Simulation summary

| compound | symmetry | case | method | IP [eV] |
|---|---|---|---|---|
| CaCl4Mn | P2/m | 2D sheet, 1 monolayer | r²SCAN+rVV10 | 7.02 |
| TlCl | #225 | (110) surface plane, 11.2 Å thick layer | DFT (r2SCAN) | 5.48 |
| ordered In$_{0.25}$Ga$_{0.5}$Al$_{0.25}$P | #156 | (11-20) surface plane, 3.9 Å thick layer | BLYP+D3(BJ) | 5.26 |
| WSrO$_{4}$ | - | film, in (010) orientation,, ~12 Å thick, indexed on the ordered crystal's axes, outermost O replaced by S | DFT (LDA) | 6.48 |